Computed values

Compound  Space group  Method  Remark  Hole mass (harmonic mean over directions) [m_e]
monoclinic Hf4O9Sn  C2  PBEsol  doubtful: two programs disagree under PBEsol  2.242